Simulation summary

Formula; Space group; experiment; Theory; Remark; Result
AgCu3S8; C2/m; -; r²SCAN+rVV10; -; formation energy -0.17 eV/atom
trigonal In2N; #156; -; DFT (r2SCAN); -; "density 6.98 g/cm³; cohesive energy 3.25 eV/atom; states at Fermi level 0.13 per eV per atom"
trigonal PdO2; #164; -; r²SCAN+rVV10; -; net magnetic moment 0.00 μB/atom
orthorhombic Sc3Ge; #57; -; DFT (r2SCAN); the magnetic order is undecided; net magnetic moment 0.00 μB/atom
monoclinic WZr2Se7; #11; -; r²SCAN+rVV10; -; formation energy -1.07 eV/atom
rhombohedral YCaNTe; #160; -; hybrid DFT (HSE06); -; calculated band gap 0.59 eV
tetragonal CuCo4LiSi2; #123; -; DFT (r2SCAN); the magnetic order is undecided; "largest atomic moment 0.46 μB; magnetisation 0.00 T; size of the spin polarisation at Fermi level 0.00 %; lead of parallel spins over the best other order -2 meV per magnetic atom"
tetragonal CoFe4V; #123; -; derived from the RPA on the volume (on r²SCAN's orbitals); -; density by the RPA 7.70 g/cm³
trigonal AlSbSiO6; #143; -; r²SCAN+rVV10; -; net magnetic moment 0.00 μB/atom
monoclinic CrYSiO5; #15; -; DFT (r2SCAN); -; calculated least direct gap 2.59 eV
trigonal SnCu4Te4; #164; -; r²SCAN+rVV10; -; volume 24.0 Å³/atom
Ti3Mn6Al2Ge2; R-3m; -; DFT (PBEsol); the magnetic order is undecided; net magnetic moment 0.30 μB/atom
VNi3P3; Pbca; -; r²SCAN+rVV10; -; volume 12.2 Å³/atom
tetragonal IrMgSr2O6; #87; -; DFT (r2SCAN); -; "density 6.62 g/cm³; energy above competing phases -73 meV/atom; cohesive energy 5.27 eV/atom"
monoclinic GaZnYO4; #10; -; DFT (r2SCAN); -; volume 12.3 Å³/atom
monoclinic FeCsO2; #14; -; r²SCAN+U; -; volume 20.0 Å³/atom
tetragonal TaMn2Ba4SbO11F; #109; -; DFT (r2SCAN); -; "largest altermagnetic splitting 0.55 eV; mean altermagnetic splitting 0.112 eV; lead of the best altermagnetic order over the best other 3.6 meV per magnetic atom"
monoclinic CoMn22B6; #5; -; DFT (r2SCAN); -; bulk modulus 121 GPa
cotunnite-type ZrO2; Pnma; bulk modulus 332 GPa (cotunnite); the RPA on the bulk modulus (on r²SCAN's orbitals); -; bulk modulus by the RPA 255 GPa
monoclinic Rb3KB4F16; #11; -; G0W0 with the Bethe-Salpeter equation (from r²SCAN); -; "calculated optical gap by G0W0 and the Bethe-Salpeter equation 11.67 eV; calculated binding energy of the exciton that the optical gap counts 1.80 eV"
tetragonal AlNiTe2; #122; -; a learned potential, on a structure that the potential relaxed and DFT didn't; -; "volume by a learned potential, on a structure that it relaxed and DFT didn't 26.19 Å³ per atom; formation energy by a learned potential, on a structure that it relaxed and DFT didn't -0.335 eV per atom; energy above rivals by a learned potential, on a structure that it relaxed and DFT didn't 135 meV per atom"
Cu2PtZrO5; Pnma; -; DFT (r2SCAN); -; net magnetic moment 0.00 μB/atom
CsSbO3; R-3; -; DFT (r2SCAN); -; bulk modulus 30 GPa
orthorhombic TiBaS3; #62; -; r²SCAN+rVV10; -; net magnetic moment 0.00 μB/atom